Calculated properties

crystal	space group	functional	result
orthorhombic LiTiO(PO<sub>4</sub>)	-	r2SCAN meta-GGA	formation energy -2.84 eV per atom
CsCaP (10-11) surface	P6<sub>3</sub>/mmc	r2SCAN+rVV10	ionization potential 2.13 eV